DFT results

At the r²SCAN level, Al on La's site next to a vacancy of O in hexagonal La2O3 (space group P-3m1) (charge +1, at a 6-fold site of O, C1 but nearly Cs symmetry, local vibrational mode: the 3rd highest of 4, mostly of atoms other than the defect's Al) (remark: its lab check passed, but had no case like this) shows a ¹⁶O → ¹⁸O isotope shift of the harmonic frequency for an O atom 1.81 Å from the defect Al atom of -13.7 cm⁻¹.
According to r²SCAN on r²SCAN+rVV10 geometries, a C atom (bonded to 2 H, N and C) of intact adsorbed BuNH2 on hydroxylated monoclinic ZrO2(-111), with 4.5 bridging OH per nm² (coverage 0.75 per nm²) (remark: a bond of the surface opens) has an initial-state Bader charge of C (no core hole) of 0.40 e, a Bader charge on C in the core-hole state, including the charge of the hole of -0.75 e and an adsorbate's uptake of Bader electrons in response to core ionisation (overstates the charge transfer) of 0.13.
At the r²SCAN level, C impurity at the bcc W Σ5 (310)[001] symmetric tilt GB (GB solute coverage = 1.26 atoms nm⁻²) (remark: this method missed its lab check) shows a segregation energy at the most stable site, relative to the most stable site in bulk W (negative = bound) of -2.88 eV.
According to r²SCAN+rVV10//rev-vdW-DF2, the reaction Co(Me-amd)2(g) + 2 SiH3CH3(g) → CoSi2(s) + 2 CH3CHNCH3(g) + C2H4(g) + 2 HCN(g) + 5 H2(g) (Me-amd: N,N'-dimethylacetamidinate) (remark: this method missed its lab check, putting depositions too far uphill) has a ΔE<sub>elec</sub> of reaction of 3.62 eV, a reaction free energy ΔG(T = 200 °C, p<sub>i</sub> = 1 bar for each gas) of -1.34 eV, a reaction free energy ΔG(T = 300 °C, p<sub>i</sub> = 1 bar for each gas) of -2.21 eV and a reaction free energy ΔG(T = 400 °C, p<sub>i</sub> = 1 bar for each gas) of -3.09 eV.
According to B3LYP-D4/C-PCM, TS1 for cleavage of the Si–N bond of Si(NH<sub>2</sub>)<sub>2</sub>(OH)–NHSiH<sub>3</sub> (silicon nitride cluster model) by aqueous HF (2 further explicit waters, etchant at 1 mol/L, associative path; at this point: Si-O forms) has an interatomic distance r(Si-N) for the bond to the departing group of 1.718 Å, a magnitude of the unstable-mode frequency of 103 cm⁻¹, a bond-forming Si–O distance of 2.271 Å and an attack angle relative to the bond to the leaving group of 89 °.
At the harmonic transition-state theory on optB88-vdW//rev-vdW-DF2 level, the reaction CH3CH2OH* → CH3CH2O* + H* on Ru(0001) precovered with 2.9 tmm per nm² (1.02 nm² cell, tmm: trimethylenemethane) (remark: the same calculation in rev-vdW-DF2 missed its lab check on clean surfaces' barriers) shows a log₁₀ of the forward rate constant k<sub>f</sub> (s⁻¹) at 200 °C of 4.9, a log₁₀ of the forward rate constant k<sub>f</sub> (s⁻¹) at 300 °C of 6.1, a log₁₀ of the forward rate constant k<sub>f</sub> (s⁻¹) at 400 °C of 6.9, a 300 °C reverse rate constant per site at unit coverages, log10(k/s⁻¹) of 4.3 and a base-10 logarithm of the reaction probability per incident gas molecule at 300 °C, if not blocked by the layer of -6.1.
At the r²SCAN molecular dynamics level, one impact of a neutral 50 eV Ne atom on fluorinated monoclinic HfO<sub>2</sub>(-111) with 18.3 × 10¹⁴ F atoms/cm² (normal impact, in-plane distance from the aim point 1.14 Å for F (height 1.0 Å) and 1.30 Å for Hf (depth 0.5 Å), sample at 0 K, depths referenced to the topmost host atom, negative outward) (remark: one trajectory, not a mean) shows a projectile d<sub>NN</sub> (t = 20.3 fs) of 1.65 Å, a projectile d<sub>NN</sub> (t = 24.2 fs) of 1.57 Å, a projectile d<sub>NN</sub> (t = 27.7 fs) of 1.29 Å, a projectile d<sub>NN</sub> (t = 57.9 fs) of 1.72 Å, a projectile d<sub>NN</sub> (t = 155.1 fs) of 1.84 Å and a projectile d<sub>NN</sub> (t = 286.7 fs) of 2.22 Å.
According to DD-PBE0, Cl on O's site in amorphous In-Zn oxide (In:Zn = 5:1) (mean over sites, Fermi level at the conduction band minimum, against ½Cl2 and ½O2) (remark: a learned potential made the glass; not checked against measurements; some sites trap no further electrons) has a charged-state formation energy (q = +1) of 0.99 eV.
At the r²SCAN level, antipolar orthorhombic (Pbca) Hf<sub>0.5</sub>Zr<sub>0.5</sub>O<sub>2</sub> co-doped with 6.25 cat.% Y and 6.25 cat.% Ta (on a (001) polar-phase template at 0% epitaxial strain, in its own energetically favored orientation, one Hf<sub>14</sub>Zr<sub>14</sub>Y<sub>2</sub>Ta<sub>2</sub>O<sub>64</sub> quasirandom configuration) (remark: not checked against measurements) shows a computed band-gap energy (counting any defect levels) of 4.20 eV.
According to HISS, C on O's site next to interstitial H in HfZrO4 (space group Pc) (on the O site with 2 Hf + 1 Zr neighbours at a mean 2.11 Å, net spin 1 μB at charge +2 and 0 μB at charge +1, in a metastable form at charge +1) (remark: it has rearranged away from the named sites; one charge is never the lowest (negative U); such barriers missed their lab check, and real ones can be far lower) has a classical e⁻ capture barrier (CCD curve crossing, q<sub>initial</sub> = +2) of 1.37 eV and a non-radiative electron-capture barrier by Marcus theory, starting from charge state +2 of 1.18 eV.
At the ωB97M-V/SMD//B3LYP-D4 level, F⁻-induced Al–O bond scission in the Al2O3 model cluster AlCl2(H2O)-OAl(OH)2(H2O) in water (3 extra explicit H2O, [etchant] = 1 M, incoming ligand coordinates to the metal first) (remark: this method missed its lab check; includes the metal's uptake of water; the metal may hold too few waters; forms with a further bridge, which can be much lower, were left out) shows a reactant complex (RC) electronic energy relative to infinitely separated reactants of -115.3 kJ mol⁻¹, a TS1 electronic energy relative to infinitely separated reactants (Al-F bond forming, H transferring) of -82.2 kJ mol⁻¹, an electronic energy of the uncleaved intermediate with a new non-water group attached to the metal, relative to the sum of the isolated reactant energies of -151.3 kJ mol⁻¹, an E<sub>el</sub>(TS2, Al–O cleavage) − E<sub>el</sub>(separated reactants) of -99.2 kJ mol⁻¹ and a ΔE<sub>elec</sub> of the product complex vs. separated reactants of -139.8 kJ mol⁻¹.
At the transition-state theory on rev-vdW-DF2 with r²SCAN+rVV10's prefactor level, a single Ru adatom on monolayer h-BN under 3% of biaxial tension (remark: the same calculation in r2SCAN+rVV10 missed its lab check on barriers) shows a hop frequency per pathway in the easiest direction at 25 °C of 200000 s⁻¹, a hop frequency per pathway in the easiest direction at 100 °C of 5.5e+06 s⁻¹, a hop frequency per pathway in the easiest direction at 250 °C of 2.5e+08 s⁻¹ and a hop frequency per pathway in the easiest direction at 400 °C of 2e+09 s⁻¹.
According to DD-PBE0 on HSE06 geometries, Co on Ga's site in zinc-blende GaAs (space group F-43m) (charge -1, spin 3/2, about Td symmetry, nucleus: Co with 4 As at 2.42 Å, part of the defect and with the most spin) (remark: not checked against measurements) has a ⁵⁹Co NQCC of 0.00 MHz.
According to r²SCAN+rVV10, the reaction Si-H + NH3 → Si-NH2 + H2 of one molecule with one Si-H bond in hydrogenated silicon-rich silicon nitride (SRN, a-SiN:H, H atomic fraction 13%) represented by Si<sub>52</sub>N<sub>56</sub>H<sub>16</sub> (attacked Si[1H, 2N, 1Si] on a typical 1.49 Å bond, leaving H[1Si]) (remark: this method missed its lab check on reaction energies; the glass is a bond-switching model) has a ΔE<sub>r</sub> (free gas + empty glass → reacted glass + free gaseous byproduct, < 0 if favorable) of -0.60 eV.
According to PBE0-D3(BJ)//ωB97X-D3(BJ), the oxidative addition reaction RuCl4 + HCl → RuHCl5 in the gas phase (remark: the same calculation in ωB97M-V missed its lab check on transition metals' reaction enthalpies; a ground state's spin is unsure; spin-contaminated; a species has a lower, rearranged form) has a ΔH of reaction at 298 K of 171.7 kJ mol⁻¹.
According to RPBE on rescaled rev-vdW-DF2 geometries, Al/Ru-terminated RuAl(110) with one Ru atom 4.2 Å below the surface replaced by Zn (remark: the same calculation in rev-vdW-DF2 missed its lab check on pure metals) has a ΔE<sub>sub</sub> (Zn from Zn(s), Ru to Ru(s)) of 0.58 eV.
At the LC-ωPBE-D3(BJ)/SMD//B3LYP-D4 with no outer waters level, 1:1 complex formation in water (TeF<sub>3</sub>(OH) + HF ⇄ TeF<sub>4</sub>(H<sub>2</sub>O)) (remark: not checked against measurements, and ωB97M-V/SMD's mean absolute error on binding constants is 9.3 log units) shows a log K value for the reaction at 25 °C of 0.5.
At the r²SCAN+rVV10 level, the reaction Si-O + CH3OH → Si-OCH3 + H-O of one molecule with one Si-O bond in non-crystalline silicon oxycarbide containing 9 atom % C but no H (simulation cell Si<sub>42</sub>C<sub>10</sub>O<sub>64</sub>) (post-reaction structure for one scissile bond (1.67 Å, chosen for a low TS), attacked Si center bound to 4 O, leaving-group O to 2 Si at 133° to the scissile bond) (remark: the glass is a bond-switching model) shows a Bader charge on the attacked Si atom of 3.26 e, a q<sub>Bader</sub>(leaving O) of -1.48 e, a q<sub>Bader</sub>(O of the molecule) of -1.40 e and a Bader charge q(H) of the transferred atom of 0.68 e.
At the r²SCAN with a full core hole level, an O atom (of a hydroxyl; neighbours Ga at 2.04 Å (which has 5 O), Zn at 2.16 Å (5 O), In at 2.18 Å (6 O); H at 1.001 Å; 1.0 Å from the defect) at interstitial H (charge +1; as a hydroxyl; nearest metals Zn at 2.3 Å, Ga at 2.4 Å, Zn at 2.4 Å, In at 2.6 Å and Zn at 2.7 Å) in non-crystalline InGaZnO<sub>4</sub> formed by cooling at 3 kelvin per picosecond (spectrum broadened by 1 eV, photon energies calibrated using the experimental ZnO peak) (remark: such values missed their lab check; a learned potential made the glass) shows a photon energy at which the O K-edge absorption cross section first reaches 0.25 Mb of 533.86 eV, a centre of gravity of the oxygen K-edge X-ray absorption spectrum over 528–548 eV of 539.60 eV and an O K-edge XAS peak position (only peak) of 538.7 eV.
At the r²SCAN level, S trapped at a vacancy of Si in Ti5Si3 (space group P63/mcm) (S next to 9 Ti and 2 Si) shows a lowest of the three local vibrational mode energies of S (host atoms fixed) of 27 meV, a S vibrational energy ħω (middle of three modes, frozen host lattice) of 34 meV and a highest of the three localised-mode energies of sulfur (frozen host) of 39 meV.
According to r²SCAN+rVV10, a free-standing (210)-cut slab of Pbca TiO<sub>2</sub> (brookite) containing 4 layers of metal atoms (reference cell for hkl: 9.2 × 5.4 × 5.1 Å, adsorbate loading per face: 4 H<sub>2</sub>O per 73 Å²) (remark: not checked against measurements; sensitive to the arrangement of H) has a mean cation q<sub>Bader</sub> (cation layer 1 from the higher-E<sub>vac</sub> face) of 2.33 e, a mean cation q<sub>Bader</sub> (cation layer 2 from the higher-E<sub>vac</sub> face) of 2.35 e, a mean cation q<sub>Bader</sub> (cation layer 3 from the higher-E<sub>vac</sub> face) of 2.35 e and a mean cation q<sub>Bader</sub> (cation layer 4 from the higher-E<sub>vac</sub> face) of 2.33 e.
According to r²SCAN+rVV10, GaN(10-10), with one OH on each top Ga and one H on each top N, after adsorbing 4.1 HCl per nm² (0.99 nm² cell) (remark: a rebuilt layer, which a real surface needn't reach) has a mean QTAIM (Bader) atomic charge of added H bonded to 1 N of 0.42 e and a mean H-N bond length for added hydrogen bonded to 1 N of 1.023 Å.
According to r²SCAN, O grain-boundary diffusion in fcc Ag along the Σ5 (310)[001] symmetric tilt boundary (remark: this method missed its lab check) has an activation enthalpy of diffusion in the [001] direction, including any defect formation enthalpy of 0.32 eV, an activation enthalpy of diffusion in the [1-30] direction, including any defect formation enthalpy of 0.65 eV, a change in diffusion activation energy from bulk to boundary (direction of lowest activation energy) of -0.16 eV and an activation energy in the easiest direction minus the bulk value, plus the segregation energy of -0.86 eV.
According to r²SCAN+rVV10, the reaction O-Si(SiCl3)Cl2* + H2O → O-Si(SiCl3)Cl(OH)* + HCl (co-reactant's ligand exchange; following O-H* + Si2Cl6 → O-Si(SiCl3)Cl2* + HCl; the grafted Si is bonded to one O and two OH of the surface; SiCl3 = trichlorosilyl) on hydroxylated Al<sub>2</sub>O<sub>3</sub>(0001) of the α phase, with 15.3 bridging OH groups per nm² (1.37 nm² surface cell) has a ZPE contribution to the adsorption energy of the intact reactant of 0.07 eV and a ΔE<sub>ZPE</sub> of reaction, separated products minus separated reactants of -0.04 eV.
According to r²SCAN on HSE06 geometries, Bi<sub>Ge</sub>-C<sub>Ge</sub> in Ge (at the measured lattice, charge 0, spin 1/2, about C3v symmetry, nucleus: Ge with 4 Ge at 2.45 Å, 10.5 Å from the atom with the most spin, mean of 3 alike) has a spin-up minus spin-down electron count in the atom's Voronoi cell of 0.009 electrons.
According to r²SCAN, an O atom (bonded to 2 Ga and 1 Zn; 3.94 Å from the defect) at an O vacancy (charge +2; the missing O was bonded to 3 Ga; nearest metals Ga at 2.0 Å, Ga at 2.5 Å, Ga at 3.1 Å, Ga at 3.5 Å and Ga at 3.5 Å) in amorphous Ga-Zn oxide (Ga:Zn = 2:1) (remark: not checked against measurements; a learned potential made the glass; without the cell's charged background, about 0.2 eV higher per unit of positive charge; with the core hole its sign may differ) has an initial-state contribution to the O 1s binding energy shift from the average over O atoms in the defect-free film of -0.24 eV and an initial-state O 1s core-level binding energy shift relative to the same atom in the defect-free structure of -0.02 eV.
According to r²SCAN+rVV10, α-quartz SiO2(10-10) with 7.6 vicinal silanols per nm², after adsorbing 1.5 HF per nm² (1.31 nm² cell) (remark: from a provisional projection) has an average ICOHP of the H-O bonds for added H coordinated to 1 O of -9.35 eV and an ICOBI-derived mean bond order of H–O bonds formed by added H having 1 O in the first coordination shell of 0.80.
According to HSE06, Zn<sub>Ga</sub>-Zn<sub>Ga</sub> in GaP (charge -1, spin 1/2, about C2v symmetry, nucleus: P with 2 Ga at 2.32 Å and 2 Zn at 2.39 Å, with the most spin) (remark: probably depends on the cell's size) has a spin-up minus spin-down electron count in the atom's Voronoi cell of 0.236 electrons, a s-orbital spin population in the atom's PAW sphere of 0.004 electrons, a site-projected net spin of p character (PAW sphere) of 0.143 electrons and a d-orbital spin population in the atom's PAW sphere of 0.001 electrons.
At the r²SCAN-D4/SMD//B3LYP-D4 level, Si–Si bond breaking between SiH<sub>2</sub> and SiH<sub>2</sub> in the SiH<sub>2</sub>(SiH<sub>2</sub>)<sub>5</sub> ring by F⁻ in aqueous medium, a molecular model of amorphous silicon (3 added explicit waters, c(etchant) = 1 mol/L, along the associative path) (remark: this method missed its lab check) shows a Gibbs free energy of the product complex relative to the separated reactants at 25 °C of -13.9 kJ mol⁻¹.
At the r²SCAN level, TaAl3 (space group I4/mmm) (D022 structure, in tension along [101], other stresses relaxed) shows a length of the most stretched Ta–Al bond at 12.5% tensile strain of 3.256 Å, a length of the most stretched Ta–Al bond at 15% tensile strain of 3.352 Å, a length of the most stretched Ta–Al bond at 17.5% tensile strain of 3.449 Å and a length of the most stretched Ta–Al bond at 20% tensile strain of 3.545 Å.
At the r²SCAN+rVV10 level, the reaction Hf-O + H2 → Hf-H + H-O of one molecule with one Hf-O bond in Hf<sub>2</sub>Si<sub>2</sub>O<sub>5</sub>N<sub>2</sub> (amorphous) (at one 1.96 Å bond picked for a low transition state, with the attacked Hf bonded to 4 O and 2 N, and the leaving O to 1 Si and 1 Hf at an angle of 131° to the bond) (remark: a learned potential made the glass) shows a ZPVE contribution to the reactant-complex energy (w.r.t. the infinitely separated molecule and glass) of 0.17 eV.
At the r²SCAN+rVV10 level, O-deficient orthorhombic Pca2_1 Hf<sub>0.5</sub>Zr<sub>0.5</sub>O<sub>2</sub> with uncompensated vacancies on 3.12% of the O sites (film orientation (111), biaxial strain +2%, one Hf<sub>16</sub>Zr<sub>16</sub>O<sub>62</sub> SQS, switching path: uniform, polar ↔ spacer layer swap) (remark: this method missed its lab check; another path to the same state is lower; real films switch at far lower fields) shows an intrinsic coercive field from max. dE/dP along the path, forward switching of 15.1 MV/cm and an E<sub>c</sub>,int from the path's maximum slope, backward direction of 12.3 MV/cm.